Co2Ni (space group P-3m1) was studied in DFT (LDA), where its magnetic moment equals 1.25 Bohr magnetons per atom. Y2RuZnC (space group P4/mmm) was studied in PET-OMat-S (machine-learned potential), where its K0 equals 106 GPa. Within M06-SX, Cd2Cs2Cu2SSe3 (space group Cm) (+2.25% axial strain along [100] at fixed cross-section) is found to have a computed smallest direct gap of 3.376 eV. Within DFT-PBEsol, C2FeY2 (space group C2/m) ((001) biaxial strain, ε = -1.5%) is found to have a longest C–neighbour distance in the first coordination sphere of 1.883 Å and a relative change in the (001) interplanar spacing of 0.967 %. La3Pb3Ru2 (space group C2/m) was studied in DFT-r2SCAN, where its formation energy per atom equals -0.55 eV atom⁻¹. CdI2-type SiS2 (space group P-3m1) (+4.5% shear strain between [0001] and [1-100]) was studied in DFT (LDA), where its ΔE vs. the undeformed cell equals 1.158 meV/atom and its shearing stress equals 0.417 GPa. Al3AuO6 (space group P-1) (at 2 gigapascals) was studied in DFT-HSE06, where its cell volume per atom equals 9.9 Å3/atom. Within rev-vdW-DF2, CoIn6La (space group P4/mmm) is found to have a cell volume per atom of 24.3 Å3/atom.